DFT results

- tetragonal TeO2(101)/trirutile MgSb2O6(001) heterointerface, fit 3: r2SCAN+rVV10 with HSE06 band edges VBM of TeO2 relative to MgSb2O6 0.0800 eV, CBM of TeO2 relative to MgSb2O6 0.933 eV
- R-3 CaPtF6(10-11) on P43212 ZnP2(001): r2SCAN+rVV10 with HSE06 band edges VBM of CaPtF6 relative to ZnP2 -2.46 eV, CBM of CaPtF6 relative to ZnP2 0.0658 eV
- P63/mmc MoSe2(0001) on I4/mcm TlInSe2(110): r2SCAN+rVV10 with HSE06 band edges VBM of MoSe2 relative to TlInSe2 -0.714 eV, CBM of MoSe2 relative to TlInSe2 -0.261 eV
- rock-salt MgO(100)/half-Heusler LiZnN(100) heterointerface: r2SCAN+rVV10 with HSE06 band edges VBM of MgO relative to LiZnN -2.36 eV, CBM of MgO relative to LiZnN 2.43 eV
- cubic SrTiO3(100)/cubic BaTe(100) heterointerface: r2SCAN+rVV10 with HSE06 band edges VBM of SrTiO3 relative to BaTe -2.52 eV, CBM of SrTiO3 relative to BaTe -1.23 eV
- tetragonal ZrO2(001)/tetragonal Zr3GeO8(001) heterointerface: r2SCAN+rVV10 with HSE06 band edges VBM of ZrO2 relative to Zr3GeO8 -0.0153 eV, CBM of ZrO2 relative to Zr3GeO8 -0.0382 eV
- monoclinic BiVO4(11-1)/fergusonite GdNbO4(110) heterointerface: r2SCAN+rVV10 with HSE06 band edges (remark: 4f levels left out) VBM of BiVO4 relative to GdNbO4 0.723 eV, CBM of BiVO4 relative to GdNbO4 -1.33 eV
- F-43m ZnTe(110) on Cmcm CaPtO3(110): r2SCAN+rVV10 with HSE06 band edges VBM of ZnTe relative to CaPtO3 0.449 eV, CBM of ZnTe relative to CaPtO3 -0.626 eV
- cubic CaO(100)/trigonal La2O2S(0001) heterointerface: r2SCAN+rVV10 with HSE06 band edges VBM of CaO relative to La2O2S -0.525 eV, CBM of CaO relative to La2O2S 0.704 eV
- cubic BaF2(111)/hexagonal LaSeF(0001) heterointerface: r2SCAN+rVV10 with HSE06 band edges VBM of BaF2 relative to LaSeF -5.30 eV, CBM of BaF2 relative to LaSeF 1.09 eV
- β-PbF2(111)/triclinic HfZrO4(001) [baddeleyite (001)] heterointerface: r2SCAN+rVV10 with HSE06 band edges VBM of PbF2 relative to HfZrO4 -0.343 eV, CBM of PbF2 relative to HfZrO4 -0.283 eV
- cubic KCl(100)/rhombohedral Ca2AsI(10-14) heterointerface: r2SCAN+rVV10 with HSE06 band edges VBM of KCl relative to Ca2AsI -4.49 eV, CBM of KCl relative to Ca2AsI -0.00109 eV
- cubic BaSe(100)/cubic SiC2N4(100) heterointerface: r2SCAN+rVV10 with HSE06 band edges VBM of BaSe relative to SiC2N4 1.18 eV, CBM of BaSe relative to SiC2N4 -1.72 eV
- monoclinic Ta2O5(100)/hexagonal InGaO3(0001) heterointerface: r2SCAN+rVV10 with HSE06 band edges VBM of Ta2O5 relative to InGaO3 0.468 eV, CBM of Ta2O5 relative to InGaO3 1.86 eV
- cubic BaF2(110)/spinel MgSc2S4(110) heterointerface: r2SCAN+rVV10 with HSE06 band edges VBM of BaF2 relative to MgSc2S4 -3.61 eV, CBM of BaF2 relative to MgSc2S4 2.61 eV
- P63/mmc MoS2(0001) on P63/mmc Al5C3N(0001): r2SCAN+rVV10 with HSE06 band edges VBM of MoS2 relative to Al5C3N -0.261 eV, CBM of MoS2 relative to Al5C3N -1.12 eV
- cubic NaCl(110)/cubic Y2O3(110) heterointerface: r2SCAN+rVV10 with HSE06 band edges VBM of NaCl relative to Y2O3 -0.0499 eV, CBM of NaCl relative to Y2O3 0.957 eV
- trirutile MgSb2O6(001)/tetragonal ZnP2(001) heterointerface: r2SCAN+rVV10 with HSE06 band edges VBM of MgSb2O6 relative to ZnP2 -1.70 eV, CBM of MgSb2O6 relative to ZnP2 -0.557 eV
- cubic KBr(100)/rhombohedral AgInO2(01-12) heterointerface: r2SCAN+rVV10 with HSE06 band edges VBM of KBr relative to AgInO2 -1.21 eV, CBM of KBr relative to AgInO2 2.68 eV
- P4/mbm RbAlF4(100) on Pmn21 Cu2CdSiS4(110): r2SCAN+rVV10 with HSE06 band edges VBM of RbAlF4 relative to Cu2CdSiS4 -4.50 eV, CBM of RbAlF4 relative to Cu2CdSiS4 2.80 eV
- tetragonal BaTiO3(110)/monoclinic LaTaO4(100) heterointerface: r2SCAN+rVV10 with HSE06 band edges VBM of BaTiO3 relative to LaTaO4 0.358 eV, CBM of BaTiO3 relative to LaTaO4 -1.36 eV
- cubic SrF2(110)/defect chalcopyrite ZnAl2Te4(100) heterointerface: r2SCAN+rVV10 with HSE06 band edges VBM of SrF2 relative to ZnAl2Te4 -2.70 eV, CBM of SrF2 relative to ZnAl2Te4 4.18 eV
- fluorite CaF2(110)/orthorhombic Bi2S3(100) heterointerface: r2SCAN+rVV10 with HSE06 band edges VBM of CaF2 relative to Bi2S3 -3.56 eV, CBM of CaF2 relative to Bi2S3 4.31 eV
- cubic NaF(100)/orthorhombic Te2SO7(010) heterointerface: r2SCAN+rVV10 with HSE06 band edges VBM of NaF relative to Te2SO7 0.730 eV, CBM of NaF relative to Te2SO7 4.74 eV
- PbFCl-type BaHCl(001)/PbFCl-type BaHBr(001) heterointerface, fit 2: r2SCAN+rVV10 with HSE06 band edges VBM of BaHCl relative to BaHBr 0.303 eV, CBM of BaHCl relative to BaHBr 0.657 eV
- cubic CaSe(100)/tetragonal KGa3(112) heterointerface: r2SCAN+rVV10 with HSE06 band edges VBM of CaSe relative to KGa3 -1.56 eV, CBM of CaSe relative to KGa3 0.768 eV
- orthorhombic MoO3(100)/rhombohedral KErTe2(10-14) heterointerface: r2SCAN+rVV10 with HSE06 band edges (remark: 4f levels left out) VBM of MoO3 relative to KErTe2 -3.04 eV, CBM of MoO3 relative to KErTe2 -1.48 eV
- cubic SrF2(111)/cubic KZnF3(100) heterointerface, fit 4: r2SCAN+rVV10 with HSE06 band edges VBM of SrF2 relative to KZnF3 -1.99 eV, CBM of SrF2 relative to KZnF3 0.699 eV
- trigonal SnSe2(0001)/orthorhombic Ta3N5(001) heterointerface: r2SCAN+rVV10 with HSE06 band edges VBM of SnSe2 relative to Ta3N5 -0.654 eV, CBM of SnSe2 relative to Ta3N5 -1.62 eV
- cubic GaAs(110)/cubic GaP(110) heterointerface: r2SCAN+rVV10 with HSE06 band edges VBM of GaAs relative to GaP 0.605 eV, CBM of GaAs relative to GaP -0.302 eV
- trigonal MgO2H2(0001)/rhombohedral Al2O3(0001) heterointerface: r2SCAN+rVV10 with HSE06 band edges VBM of MgO2H2 relative to Al2O3 -1.83 eV, CBM of MgO2H2 relative to Al2O3 -3.48 eV
- cubic Si(110)/cubic Dy2O3(110) heterointerface: r2SCAN+rVV10 with HSE06 band edges (remark: 4f levels left out) VBM of Si relative to Dy2O3 3.28 eV, CBM of Si relative to Dy2O3 -1.10 eV